First-principles data

## tetragonal In2Ga2BAs5 (space group I-4m2)
LAK results
remark: doubtful: it includes the strain energy of another functional's geometry
formation energy: -0.19 eV per atom